Simulation summary

* aqueous conversion of [Mn(NH3)3(H2O)3]²⁺ (octahedral, sextet) to [Mn(NH3)3(H2O)]²⁺ (tetrahedral, sextet), balanced with H2O(l): ωB97M-V/SMD//B3LYP-D4 with no outer waters (remark: not checked against measurements) standard ΔG at 25 °C 21.3 kJ/mol
* aqueous conversion of [Cd(H2O)7]²⁺ (capped trigonal prismatic, singlet) to [Cd(H2O)6]²⁺ (octahedral, singlet), balanced with H2O(l): r2SCAN-D4/SMD//B3LYP-D4 with no outer waters (remark: not checked against measurements) standard ΔG at 25 °C -1.4 kJ/mol
* the aqueous conversion of [Co(C6H5O7)(OH)(H2O)2]²⁻ (distorted octahedral, quartet, ligand bound by 1 alcohol OH and 2 carboxyl O, protonated at coordinated alcohol O) to [Co(C6H5O7)(OH)]²⁻ (tetrahedral, quartet, ligand bound by 1 alcohol OH and 2 carboxyl O, protonated at coordinated alcohol O), balanced by liquid water; ligand, in any protonation state: citrate: r2SCAN-D4/SMD//B3LYP-D4 with no outer waters (remark: not checked against measurements) standard ΔG at 25 °C 9.6 kJ/mol
* the aqueous conversion of [B(C4H4O6)(OH)2]⁻ (tetrahedral, singlet, ligand bound by 1 alcohol O and 1 carboxyl O, protonated at alcohol O and carboxyl O) to [B(C4H3O6)(OH)(H2O)]⁻ (tetrahedral, singlet, ligand bound by 1 alcohol O and 1 carboxyl O, protonated at alcohol O), balanced by liquid water; ligand, in any protonation state: L-tartrate: r2SCAN-D4/SMD//B3LYP-D4 with no outer waters (remark: not checked against measurements) standard ΔG at 25 °C 5.4 kJ/mol
* the aqueous conversion of [NiCl3(OH)(H2O)]²⁻ (distorted trigonal bipyramidal, triplet) to [NiCl3(OH)(H2O)2]²⁻ (octahedral, triplet), balanced by liquid water: PBE0-D3(BJ)/SMD//B3LYP-D4 with no outer waters (remark: not checked against measurements; a species may have a lower form) standard ΔG at 25 °C 21.7 kJ/mol
* aqueous conversion of [CuO(H2O)4]⁺ (square pyramidal, triplet) to [Cu(OH)2(H2O)3]⁺ (square pyramidal, singlet), balanced with H2O(l): r2SCAN-D4/SMD//B3LYP-D4 with no outer waters (remark: not checked against measurements) standard ΔG at 25 °C -43.4 kJ/mol
* aqueous conversion of [In(N2H5)(OH)(H2O)4]³⁺ (octahedral, singlet, ligand bound by 1 amine N, protonated at amine N) to [In(N2H4)(H2O)5]³⁺ (octahedral, singlet, ligand bound by 1 amine N), balanced by liquid water; ligand, in any protonation state: hydrazine: PBE0-D3(BJ)/SMD//B3LYP-D4 with no outer waters (remark: not checked against measurements) standard ΔG at 25 °C -8.8 kJ/mol
* the aqueous conversion of [Ru(HO2)2(OH)2(H2O)2] (octahedral, triplet, ligand bound by 2 O, protonated at O ×2) to [Ru(HO2)(O2)(OH)(H2O)2] (trigonal bipyramidal, singlet, ligand bound by 2 O, protonated at O), balanced by liquid water; ligand, in any protonation state: peroxide: ωB97M-V/SMD//B3LYP-D4 with no outer waters (remark: not checked against measurements) standard ΔG at 25 °C 19.5 kJ/mol
* the aqueous conversion of [In(C2H7O7P2)(H2O)4]²⁺ (octahedral, singlet, ligand bound by 2 phosphoryl O, protonated at alcohol O and phosphoryl O ×3) to [In(C2H7O7P2)(H2O)5]²⁺ (octahedral, singlet, ligand bound by 1 phosphoryl O, protonated at alcohol O and phosphoryl O ×3), balanced by liquid water; ligand, in any protonation state: 1-hydroxyethane-1,1-diphosphonate: ωB97M-V/SMD//B3LYP-D4 with 12 explicit outer waters and a learned potential's vibrations (remark: not checked against measurements; unsure by about 10 kJ/mol) standard ΔG at 25 °C 8.0 kJ/mol
* aqueous conversion of [TiO(CH4N2O)(OH)2(H2O)2] (distorted octahedral, singlet, ligand bound by 1 carbonyl O) to [TiO(CH4N2O)(OH)2] (tetrahedral, singlet, ligand bound by 1 carbonyl O), balanced by liquid water; ligand, in any protonation state: urea: PBE0-D3(BJ)/SMD//B3LYP-D4 with no outer waters (remark: not checked against measurements) standard ΔG at 25 °C -14.5 kJ/mol
* conversion of singlet octahedral [SnCl(OH)4(H2O)]⁻ to singlet trigonal bipyramidal [SnCl(OH)4]⁻ in aqueous solution, balanced with H2O(l): ωB97M-V/SMD//B3LYP-D4 with no outer waters (remark: not checked against measurements) standard ΔG at 25 °C -5.2 kJ/mol
* the aqueous conversion of [Ru(HO2)(OH)4(H2O)]⁻ (octahedral, triplet, ligand bound by 1 O, protonated at O) to [Ru(HO2)(OH)4]⁻ (trigonal bipyramidal, singlet, ligand bound by 1 O, protonated at O), balanced by liquid water; ligand, in any protonation state: peroxide: LC-ωPBE-D3(BJ)/SMD//B3LYP-D4 with no outer waters (remark: not checked against measurements) standard ΔG at 25 °C 16.9 kJ/mol
* the aqueous conversion of [CdCl2(H2O)4] (octahedral, singlet) to [CdCl2(H2O)2] (tetrahedral, singlet), balanced by liquid water: LC-ωPBE-D3(BJ)/SMD//B3LYP-D4 with no outer waters (remark: not checked against measurements) standard ΔG at 25 °C -16.7 kJ/mol
* the aqueous conversion of [Co(C5H5N)(H2O)5]²⁺ (octahedral, quartet, ligand bound by 1 ring N) to [Co(C5H5N)(H2O)4]²⁺ (trigonal bipyramidal, quartet, ligand bound by 1 ring N), balanced by liquid water; ligand, in any protonation state: pyridine: r2SCAN-D4/SMD//B3LYP-D4 with no outer waters (remark: not checked against measurements) standard ΔG at 25 °C 20.3 kJ/mol
* aqueous conversion of [Ti(SO4)2(H2O)4] (pentagonal bipyramidal, singlet, ligand bound by 3 sulfuryl O) to [Ti(SO4)2(H2O)4] (octahedral, singlet, ligand bound by 2 sulfuryl O), ligand, in any protonation state: sulfate: LC-ωPBE-D3(BJ)/SMD//B3LYP-D4 with no outer waters (remark: not checked against measurements) standard ΔG at 25 °C -0.8 kJ/mol
* aqueous conversion of [Zn(S2O3)(H2O)5] (octahedral, singlet, ligand bound by 1 S) to [Zn(S2O3)(H2O)4] (trigonal bipyramidal, singlet, ligand bound by 1 S), balanced by liquid water; ligand, in any protonation state: thiosulfate: r2SCAN-D4/SMD//B3LYP-D4 with no outer waters (remark: not checked against measurements) standard ΔG at 25 °C 2.0 kJ/mol
* aqueous conversion of [Sb(NH2OH)(OH)3] (seesaw, singlet, ligand bound by 1 amine N, protonated at O on N) to [Sb(NH2O)(OH)2] (trigonal pyramidal, singlet, ligand bound by 1 O on N), balanced by liquid water; ligand, in any protonation state: hydroxylamine: LC-ωPBE-D3(BJ)/SMD//B3LYP-D4 with no outer waters (remark: not checked against measurements) standard ΔG at 25 °C -0.5 kJ/mol
* aqueous conversion of [In(OH)3(H2O)3] (octahedral, singlet) to [In(OH)3(H2O)] (tetrahedral, singlet), balanced with H2O(l): PBE0-D3(BJ)/SMD//B3LYP-D4 with no outer waters (remark: not checked against measurements) standard ΔG at 25 °C -6.8 kJ/mol
* aqueous conversion of [In(CHN4)(H2O)5]²⁺ (octahedral, singlet, ligand bound by 1 ring N) to [In(CH2N4)(OH)(H2O)4]²⁺ (octahedral, singlet, ligand bound by 1 ring N, protonated at ring N), balanced by liquid water; ligand, in any protonation state: tetrazolate: PBE0-D3(BJ)/SMD//B3LYP-D4 with no outer waters (remark: not checked against measurements) standard ΔG at 25 °C 7.4 kJ/mol
* the aqueous conversion of [TiO(H3SiO4)2(H2O)3] (distorted octahedral, singlet, ligand bound by 2 O, protonated at O ×6) to [Ti(H3SiO4)2(OH)2] (tetrahedral, singlet, ligand bound by 2 O, protonated at O ×6), balanced by liquid water; ligand, in any protonation state: silicate: ωB97M-V/SMD//B3LYP-D4 with no outer waters (remark: not checked against measurements) standard ΔG at 25 °C -16.0 kJ/mol
* aqueous conversion of [Bi(C2H5NO2)(OH)(H2O)3]²⁺ (distorted pentagonal pyramidal, singlet, ligand bound by 2 carboxyl O, protonated at amine N) to [Bi(C2H5NO2)(OH)(H2O)3]²⁺ (square pyramidal, singlet, ligand bound by 1 carboxyl O, protonated at amine N), ligand, in any protonation state: glycinate: ωB97M-V/SMD//B3LYP-D4 with no outer waters (remark: not checked against measurements) standard ΔG at 25 °C 8.2 kJ/mol
* aqueous conversion of [Mn(CH2N5)(H2O)5]⁺ (octahedral, sextet, ligand bound by 1 ring N) to [Mn(CH2N5)(H2O)4]⁺ (trigonal bipyramidal, sextet, ligand bound by 1 ring N), balanced by liquid water; ligand, in any protonation state: 5-aminotetrazolate: LC-ωPBE-D3(BJ)/SMD//B3LYP-D4 with no outer waters (remark: not checked against measurements) standard ΔG at 25 °C 10.7 kJ/mol
* aqueous conversion of [Bi(C2H6O7P2)(H2O)6]⁺ (dodecahedral, singlet, ligand bound by 2 phosphoryl O, protonated at alcohol O and phosphoryl O ×2) to [Bi(C2H6O7P2)(H2O)5]⁺ (pentagonal bipyramidal, singlet, ligand bound by 2 phosphoryl O, protonated at alcohol O and phosphoryl O ×2), balanced by liquid water; ligand, in any protonation state: 1-hydroxyethane-1,1-diphosphonate: ωB97M-V/SMD//B3LYP-D4 with no outer waters (remark: not checked against measurements) standard ΔG at 25 °C -8.6 kJ/mol
* aqueous conversion of [Sr(OH)2(H2O)6] (distorted square antiprismatic, singlet) to [Sr(OH)2(H2O)5] (capped trigonal prismatic, singlet), balanced with H2O(l): PBE0-D3(BJ)/SMD//B3LYP-D4 with no outer waters (remark: not checked against measurements) standard ΔG at 25 °C -3.1 kJ/mol
* conversion of singlet octahedral [SnF2(OH)3(H2O)]⁻ to singlet trigonal bipyramidal [SnF2(OH)3]⁻ in aqueous solution, balanced with H2O(l): r2SCAN-D4/SMD//B3LYP-D4 with no outer waters (remark: not checked against measurements) standard ΔG at 25 °C 4.6 kJ/mol
* the aqueous conversion of [Ge(OH)2(H2O)] (trigonal pyramidal, singlet) to [Ge(OH)2(H2O)2] (seesaw, singlet), balanced by liquid water: ωB97M-V/SMD//B3LYP-D4 with no outer waters (remark: not checked against measurements) standard ΔG at 25 °C 15.8 kJ/mol
* aqueous conversion of [Mn(NH3)(OH)(H2O)4]⁺ (octahedral, sextet) to [Mn(NH3)(OH)(H2O)2]⁺ (tetrahedral, sextet), balanced with H2O(l): r2SCAN-D4/SMD//B3LYP-D4 with no outer waters (remark: not checked against measurements) standard ΔG at 25 °C 11.2 kJ/mol
* formation of trigonal-bipyramidal [In(OH)2(H2O)3]⁺(aq) from octahedral [In(OH)2(H2O)4]⁺(aq) (both singlets), balanced with H2O(l): r2SCAN-D4/SMD//B3LYP-D4 with no outer waters (remark: not checked against measurements) standard ΔG at 25 °C 16.2 kJ/mol
* aqueous conversion of [As(HPO4)(OH)4]⁻ (trigonal bipyramidal, singlet, ligand bound by 1 phosphoryl O, protonated at phosphoryl O) to [AsO(HPO4)(OH)2]⁻ (tetrahedral, singlet, ligand bound by 1 phosphoryl O, protonated at phosphoryl O), balanced by liquid water; ligand, in any protonation state: phosphate: ωB97M-V/SMD//B3LYP-D4 with no outer waters (remark: not checked against measurements) standard ΔG at 25 °C -3.7 kJ/mol
* aqueous conversion of [InF(OH)(H2O)4]⁺ (octahedral, singlet) to [InF(OH)(H2O)5]⁺ (pentagonal bipyramidal, singlet), balanced with H2O(l): r2SCAN-D4/SMD//B3LYP-D4 with no outer waters (remark: not checked against measurements) standard ΔG at 25 °C 10.0 kJ/mol
* aqueous conversion of [MoOF3(H2O)2] (distorted octahedral, doublet) to [MoOF3(H2O)] (square pyramidal, doublet), balanced with H2O(l): r2SCAN-D4/SMD//B3LYP-D4 with no outer waters (remark: not checked against measurements) standard ΔG at 25 °C 12.8 kJ/mol
* aqueous conversion of [In(NO3)(H2O)5]²⁺ (octahedral, singlet, ligand bound by 1 O) to [In(NO3)(H2O)5]²⁺ (pentagonal bipyramidal, singlet, ligand bound by 2 O), ligand, in any protonation state: nitrate: LC-ωPBE-D3(BJ)/SMD//B3LYP-D4 with no outer waters (remark: not checked against measurements) standard ΔG at 25 °C -1.5 kJ/mol